First-principles data

At the r²SCAN level, Ni$_2$Si deposited on Si (110), with N segregated at the interface shows an interface energy of 0.80 J/m^2.

According to r²SCAN, NbRh$_3$ deposited on 4H-SiC (0001) has an interface energy of 0.64 J/m^2.